Simulation summary

Sn2Si3C5 in P3m1 was studied in SevenNet-0 (machine-learned potential), where its formation energy from the elements equals 0.3 eV atom⁻¹. Mg2Zn2CdO5 in Cm was studied in PBE+D3(BJ) (remark: doubtful: it includes the strain energy of another functional's geometry), where its formation energy from the elements equals -1.8 eV atom⁻¹. Within PBE+D3(BJ), BiSbTe3 in R3m is found to have a formation energy from the elements of -0.2 eV atom⁻¹. Within DFT-LDA, PdTa2S3Se3 in Cm (remark: doubtful: it includes the strain energy of another functional's geometry) is found to have a formation energy from the elements of -0.9 eV atom⁻¹.